We ran r2SCAN on an O atom (bonded to 1 In and 2 Ga; 3.34 Å from the defect) at interstitial H (charge -1; as a hydroxyl; nearest metals Zn at 2.3 Å, Zn at 2.4 Å, Ga at 2.7 Å, Zn at 2.9 Å and Ga at 3.0 Å) in amorphous indium gallium zinc oxide with an atomic ratio of In:Ga:Zn = 2:1:3 (remark: not checked against measurements; a learned potential made the glass; it may ionize in a larger cell; metals trap two of the electrons, and in HSE06 such forms are almost never as stable as charge +1; without the cell's charged background, about 0.2 eV higher per unit of positive charge; with the core hole its sign may differ) and found that its initial-state O 1s core-level shift (CLS) from the mean O binding energy in the defect-free film is -0.08 eV and its O 1s BE shift (initial state only, same atom, defective minus pristine) is -0.14 eV.
We ran r2SCAN on an O atom (bonded to 2 Ga and 1 Zn; 2.85 Å from the defect) at an O vacancy holding two H (charge +2; as one H on metal and a hydroxyl; the missing O was bonded to 1 In, 1 Ga and 1 Zn; nearest metals Zn at 1.9 Å, Ga at 2.1 Å, In at 2.9 Å, Ga at 3.3 Å and Ga at 3.3 Å) in amorphous In-Ga-Zn oxide (In:Ga:Zn = 1:2:1) (remark: not checked against measurements; a learned potential made the glass; without the cell's charged background, about 0.2 eV higher per unit of positive charge; with the core hole its sign may differ) and found that its initial-state O 1s core-level shift (CLS) from the mean O binding energy in the defect-free film is -0.19 eV and its O 1s BE shift (initial state only, same atom, defective minus pristine) is 0.15 eV.
We ran r2SCAN on an O atom (bonded to 4 In; 2.68 Å from the defect) at interstitial H (charge -1; as H on metal; nearest metals In at 1.9 Å, In at 2.0 Å, In at 2.7 Å, In at 2.9 Å and In at 3.5 Å) in amorphous indium gallium zinc oxide with an atomic ratio of In:Ga:Zn = 4:1:1 (remark: not checked against measurements; a learned potential made the glass; usually not the lowest form at this charge; without the cell's charged background, about 0.2 eV higher per unit of positive charge; with the core hole its sign may differ) and found that its initial-state O 1s core-level shift (CLS) from the mean O binding energy in the defect-free film is 0.25 eV and its O 1s BE shift (initial state only, same atom, defective minus pristine) is -0.10 eV.
We ran r2SCAN on an O atom (bonded to 2 In and 2 Zn; 2.57 Å from the defect) at interstitial H (charge -1; as H on metal; nearest metals Zn at 1.9 Å, In at 1.9 Å, Zn at 2.2 Å, Zn at 2.5 Å and Zn at 3.2 Å) in amorphous indium gallium zinc oxide with an atomic ratio of In:Ga:Zn = 1:1:4 (remark: not checked against measurements; a learned potential made the glass; usually not the lowest form at this charge; includes a lasting rearrangement of the glass; without the cell's charged background, about 0.2 eV higher per unit of positive charge; with the core hole its sign may differ) and found that its initial-state O 1s core-level shift (CLS) from the mean O binding energy in the defect-free film is -0.25 eV and its O 1s BE shift (initial state only, same atom, defective minus pristine) is -0.34 eV.